First-principles data

## HfZrO4 (hafnium zirconium oxide) [Pc], rhodium dopant on a hafnium site, polar orthorhombic phase, Hf and Zr in alternate (001) planes, charge +1, spin 1, about C1 symmetry, nucleus: O with 1 Rh at 1.95 Å, 1 Hf at 2.07 Å and 1 Zr at 2.22 Å, 1.95 Å from the atom with the most spin
HSE06 results
principal ¹⁷O hyperfine value (smallest in size): 0.09 MHz
principal ¹⁷O hyperfine value (middle in size): 2.43 MHz
principal ¹⁷O hyperfine value (largest in size): -15.9 MHz
core-polarization part of the isotropic ¹⁷O hyperfine coupling: 3.07 MHz

## zinc-blende InP [F-43m], Be on In's site next to P on In's site, in its lowest form at each charge
HSE06 results
relaxation volume (charge +1, Fermi level at the valence band top): -39.1 Å³
relaxation volume (charge +1, Fermi level at the conduction band bottom): -24.9 Å³
slope of the formation energy with tensile biaxial strain in the (001) plane (charge +1, Fermi level at the valence band top, minimum over orientations): 155 meV/%
slope of the formation energy with tensile biaxial strain in the (001) plane (charge +1, Fermi level at the valence band top, maximum over orientations): 161 meV/%
slope of the formation energy with tensile strain under uniaxial stress along [110] (charge +1, Fermi level at the valence band top, minimum over orientations): 72 meV/%
slope of the formation energy with tensile strain under uniaxial stress along [110] (charge +1, Fermi level at the valence band top, maximum over orientations): 84 meV/%

## initially bare Si(100), with buckled dimers (p(2×2)), then modified (added H: 1.7 per nm²), recoil ejection of SiH from the surface, kick along the outward normal to the group SiH as a whole, which has 3 Si-Si bonds to the surface and whose Si lies 1.38 Å below the highest atom, 1.18 nm² cell at 0 K
r2SCAN results
remark: this method missed its lab check on differences between elements' cohesive energies
frozen-atom removal energy (to take neutral SiH far away with every atom frozen): 6.89 eV

## β-ZrF4(100) with one extra ZrF4 unit, reaction Zr* + 4 F* + 2 H2(g) → ZrH2F2(g) + 2 HF(g) at the added Zr atom (originally bonded to 6 F), simulation cell with a 1.54 nm² cross-section parallel to the surface
rev-vdW-DF2//r2SCAN+rVV10 results
remark: r2SCAN+rVV10 missed its lab check on which materials etch
overall reaction energy per atom removed: 5.89 eV

## Al2O3 layer on the (0001) surface of GaN, Al atom (bonded to 4 O at 1.76 to 1.84 Å; 3.2 Å from the defect's centre; 4.8 Å into the amorphous Al2O3 from the interface at the Ga face (0001) of GaN) at interstitial H (charge +1; 2.6 Å into the amorphous Al2O3 from the interface at the Ga face (0001) of GaN) in a stack
r2SCAN ΔSCF on HSE06 geometries results
remark: atoms' shifts narrowly missed their lab check; one small model of the interface; the glass has partly ordered; the frozen core made Al's shifts 12% off in test molecules
core-level Al 2p binding-energy shift (relative to the mean line inside the amorphous Al2O3 without the defect): 0.68 eV

## a-Ga-Zn-O (cation ratio Ga:Zn = 2:1), O atom (bonded to 2 Ga and 1 Zn; 3.27 Å from the defect) at interstitial H (charge -1; as H on metal; nearest metals Zn at 1.6 Å, Zn at 1.7 Å, Zn at 2.8 Å, Ga at 3.0 Å and Zn at 3.1 Å)
r2SCAN results
remark: such values missed their lab check; a learned potential made the glass; usually not the lowest form at this charge
quadrupole coupling C_Q of ¹⁷O: 5.09 MHz
field-gradient asymmetry η: 0.87

## bare (110)-oriented molybdenum surface, surface Mo atom (bonded to 10 Mo, and to O of the adsorbate; 0.1 Å above the adsorbate-free surface's top heavy atom; one of 3 alike) beside intact adsorbed Hf(OiPr)4, coverage = 0.65/nm2
r2SCAN on r2SCAN+rVV10 geometries results
Bader charge of Mo (ground state): 0.26 e
Bader charge of Mo (with the core hole, counting its charge): -0.18 e
range of the initial-state Mo 3d5/2 shifts over the like atoms (highest less lowest): 0.18 eV

## MgO (magnesium oxide) [Fm-3m], defect pair of a nitrogen dopant on an oxygen site and a fluorine dopant on an oxygen site, charge +1, spin 1/2, about C2 symmetry, nucleus: O with 6 Mg at 2.08 to 2.14 Å, 2.96 Å from the atom with the most spin, mean of 2 alike
r2SCAN on HSE06 geometries results
quadrupole coupling eQVzz/h of ¹⁷O: 0.38 MHz
net spin on the atom (in its Voronoi cell): 0.008 electrons

## m-phase HfO2 (P21/c) containing magnesium at 6.25% and niobium at 12.5% of all cations, fully relaxed, single Hf26Nb4Mg2O64 SQS
HSE06 on r2SCAN+rVV10 geometries results
remark: not checked against measurements
highest filled level relative to the polar Pca21 phase's (aligned at the anions): -0.20 eV
lowest empty level relative to the polar Pca21 phase's (aligned at the anions): 0.04 eV

## hexagonal La2O3 [P-3m1], Ge on La's site, net spin 0 μB at charge +1 and 1 μB at charge 0
HSE06 + one-dimensional multiphonon theory results
remark: one charge is never the lowest (negative U); the host also self-traps holes; such values missed their lab check badly, and real capture can be far faster
direct multiphonon capture cross-section at 300 K (hole capture at charge 0): 1.6e-22 cm²
direct multiphonon capture cross-section at 150 K (hole capture at charge 0): 1.9e-24 cm²
direct multiphonon capture cross-section at 450 K (hole capture at charge 0): 6e-21 cm²
direct multiphonon capture coefficient at 300 K (hole capture at charge 0): 1.2e-15 cm³/s
activation energy of the capture cross-section near 300 K (hole capture at charge 0): 0.22 eV

## Ru(0001) slab with H adatoms in threefold fcc sites at full monolayer coverage, N atom (bonded to 2 C and Si) of intact adsorbed SiH3(NEt2), coverage = 0.99/nm2
RPBE ΔSCF on r2SCAN+rVV10 geometries results
remark: its lab check passed, but had no case like this
core-level N 1s binding energy (from the Fermi level, calibrated to one measured line): 398.19 eV

## V_O near the a-Al2O3/a-SiO2 interface, depth in a-Al2O3 = 2.6 Å, relative to interface 1
HSE06 results
remark: one site in one model; a metastable level; the glass itself may hold the carrier; this method missed its lab check
transition level above valence band of amorphous Al2O3 (-1/-2): 4.93 eV

## fluorine substituting for oxygen in amorphous indium gallium zinc oxide (In:Ga:Zn = 5:1:6), mean value over the sites
HSE06 (relaxed in HSE06) results
remark: a learned potential made the glass; not checked against measurements; some of the neutral vacancies are shallow in r2SCAN, and may ionise in a larger cell
Fermi level, counted upwards from the conduction band minimum, at which the ion takes two electrons and parts into a neutral O vacancy and a distant ion (charge +1): 0.57 eV

## aqueous cleavage of the Si-As bond of SiF3-AsH2 (a cluster model of arsenic-doped silicon) by HF, 3 added explicit waters, c(etchant) = 1 mol/L, along the associative path
DLPNO-CCSD(T)/CBS//B3LYP-D4 plus ωB97M-V/SMD solvation results
remark: this method missed its lab check; a structure keeps a stray imaginary mode
Gibbs energy of the product complex relative to the separated reactants (25 °C): -66.7 kJ/mol

## Si/Ce co-substituted Pca2₁ ZrO2 (Si on 3.12% of cation sites, Ce on 3.12% of cation sites), fully relaxed, one Zr30SiCeO64 SQS, uniform shift-across (SA) switching path through Pbcm, O passing through the cation planes
r2SCAN+rVV10 results
mean travel of the anions relative to the cations: 0.769 Å
effective charge of an anion over its travel: -2.03 e

## antipolar Pbca-Hf0.75Zr0.25O2 with 6.25% of the host cations replaced by magnesium and 3.12% of the oxygen sites left vacant to compensate, fully relaxed, single Hf23Zr7Mg2O62 SQS
LDA results
remark: not checked against measurements
energy relative to the polar Pca21 phase: -17.1 meV per formula unit

## gaseous Co(acac)(CO), name: (acetylacetonato)(carbonyl)cobalt
B2GP-PLYP-D3(BJ)//ωB97X-D3(BJ) results
remark: the singlet is spin-contaminated, so the true gap is probably about twice this
electronic energy of the singlet relative to the triplet: 0.56 eV

## atomic Na on a single HfS2 sheet (1T polytype, isolated adatom)
transition-state theory on rev-vdW-DF2 with r2SCAN+rVV10's prefactor results
remark: the same calculation in r2SCAN+rVV10 missed its lab check on barriers; only a scale, as the barrier is under 3 kT
rate per path of hopping in the easiest direction (250 °C): 1.9e+11 s⁻¹
rate per path of hopping in the easiest direction (400 °C): 3.5e+11 s⁻¹

## Ni(CH3N(CH2)CH2CH2N(CH3)CH3)Cl2 adsorbed on Al-terminated Ni2Al3(10-11)
r2SCAN+rVV10//rev-vdW-DF2 results
remark: the same calculation in rev-vdW-DF2 missed its lab check
formation energy (against Ni(s), CH4(g), NH3(g), HCl(g) and H2(g)): 0.81 eV

## β-Si3N4, defect pair of a germanium dopant on a silicon site and a boron dopant on a silicon site, charge 0, spin 1/2, about Cs symmetry, nucleus: Si with 4 N at 1.72 to 1.74 Å, 3.5 Å from the atom with the most spin, mean of 2 alike
DD-PBE0 on HSE06 geometries results
remark: the isotropic part lacks core polarization
isotropic ²⁹Si hyperfine coupling a: 3.78 MHz
axial ²⁹Si hyperfine coupling b (A∥ = a + 2b): -0.41 MHz

## gas-phase N2H4 activation by RhH(CO)3 through oxidative addition to yield RhH(NH2)2(CO)3
transition-state theory with Eckart tunneling on ωB97M-V//ωB97X-D3(BJ) results
remark: this method missed its lab check on rates; spin-contaminated; may be far slower at low pressure
log10 of the reaction probability per collision (100 °C, high-pressure limit): -34.7
log10 of the reaction probability per collision (200 °C, high-pressure limit): -28.1
log10 of the reaction probability per collision (300 °C, high-pressure limit): -23.8
log10 of the reaction probability per collision (400 °C, high-pressure limit): -20.8

## α-Al2O3 [R-3c], Ge on Al's site next to a vacancy of O, net spin 1 μB at charge -2 and 0 μB at charge -3
HSE06 results
remark: the same atoms are lower as another defect; such energies were too low in their lab check
vertical photoionization energy (electron release from charge -3): 2.40 eV
vertical emission energy if radiative (hole capture at charge -3): 5.71 eV

## bare (110)-oriented tantalum surface, ordered monolayer of the amine C12H27N (R-NH2 → RNH2*, R = dodecyl), 3.72 molecules/nm², 2 per cell
optB88-vdW on rev-vdW-DF2 geometries results
remark: not checked against measurements
reaction energy per molecule (from the uncoated surface and the gas, negative if favourable): -2.38 eV

## H interstitial in amorphous Ga-Sn-O (Ga:Sn = 1:1)
HSE06 (relaxed in HSE06) results
remark: a learned potential made the glass; not checked against measurements; the RPA puts such levels lower in energy; some of its traps are shallow in r2SCAN, and may ionise in a larger cell
standard deviation over sites of the transition level (+1/-1): 0.17 eV
standard deviation over sites of the transition level (+1/-1, after any downhill hop at each charge): 0.18 eV

## O-deficient monoclinic HfO2 (P21/c) with 3.12% of O sites vacant and uncompensated, Hf32O62 cell, energetically most favorable orientation of this phase when held to the polar phase's (111) plane at +2% equibiaxial strain
r2SCAN+rVV10 results
remark: not checked against measurements
energy relative to the polar Pca21 film: -7.0 meV per formula unit

## the gas-phase protolysis RuCl2(CO)3 + HI → RuClI(CO)3 + HCl
ωB97X-D3(BJ) results
activation entropy at 298 K and 1 bar (from separated reactants, singlet path): -152.3 J/(mol K)
zero-point contribution to the activation enthalpy (from separated reactants, singlet path): 1.4 kJ/mol

## fluorine substituting for oxygen in amorphous indium gallium zinc oxide (In:Ga:Zn = 4:2:3), original local environment of the O site: 1 Ga at 1.88 Å, 2 Zn at 2.05 and 2.06 Å, 1 In at 2.41 Å
DD-PBE0 results
remark: a learned potential made the glass; not checked against measurements; one site in one model
Fermi level, counted upwards from the conduction band minimum, at which the ion takes two electrons and parts into a neutral O vacancy and a distant ion (charge +1): 0.26 eV

## O adsorbed on Si-terminated Mo3Si(110), least tightly bound of 7 adsorbed O per cell (10.3 per nm²), on its energetically most favorable site, with the others kept on the surface
rev-vdW-DF2 results
height of O above the clean surface's top atoms: 0.89 Å
distance from O to the nearest Si: 1.70 Å
distance from O to the nearest Mo: 2.10 Å
distance from O to the nearest other O of the layer: 2.77 Å
Bader charge of O: -1.27 e

## aqueous [Hf(C6H10NO4)(OH)(H2O)2], distorted capped trigonal prismatic, singlet, ligand bound by 2 alcohol O, 1 amine N and 1 carboxyl O; ligand, in any protonation state: bicinate
ωB97M-V/SMD//B3LYP-D4 with no outer waters results
lowest Wiberg bond order from Hf to the ligand's alcohol O: 0.68
highest Wiberg bond order from Hf to the ligand's alcohol O: 0.80
Wiberg bond order from Hf to the ligand's carboxyl O: 0.49
Wiberg bond order from Hf to the ligand's amine N: 0.29
Wiberg bond order from Hf to hydroxide: 0.73
lowest Wiberg bond order from Hf to water: 0.28

## isolated Ni adatom on 2% biaxially compressed free-standing monolayer 2H-MoS2
HSE06 results
remark: such values missed their lab check
transition level above valence band (+1/0): 0.91 eV
transition level below conduction band (+1/0): 1.59 eV
transition level relative to the vacuum level (+1/0): -5.37 eV
transition level above valence band (0/-1): 2.73 eV
transition level below conduction band (0/-1): -0.23 eV
transition level relative to the vacuum level (0/-1): -3.55 eV

## SiC [P63mc], Fe_Si at a 30° Si-core Shockley partial on the (0001) basal plane, 4H polytype, Burgers vector 1/3⟨1-100⟩, line along ⟨11-20⟩, glide plane (0001), core structure: glide set, with its core atoms paired along the line, one defect per 12.3 Å of line
HSE06 on r2SCAN geometries results
remark: not checked against measurements
most stable charge state (at the core, Fermi level at mid-gap): 0.00 e
most stable charge state (in the bulk, Fermi level at mid-gap): -1 e
transition level above the bulk valence band (+1/0, at the core): 0.88 eV
transition level above the bulk valence band (0/-1, at the core): 2.13 eV
transition level above the bulk valence band (-1/-2, at the core): 2.61 eV
transition level above the bulk valence band (+2/+1, in the bulk): 0.07 eV

## MoCl5/GaN(10-10), clean surface, non-dissociative adsorption, θ = 1.01 nm⁻²
r2SCAN+rVV10 results
remark: partly dissociated, with a bond stretched by over 18%; at best metastable, as a reacted form is lower in r2SCAN+rVV10
deformation energy of the surface: 2.01 eV
deformation energy of the adsorbate: 4.65 eV
interaction energy of the deformed adsorbate and surface: -11.31 eV
nonlocal dispersion term of the adsorption energy: -0.72 eV
zero-point energy change on adsorption: 0.03 eV
highest harmonic wavenumber of the adsorbate: 379 cm-1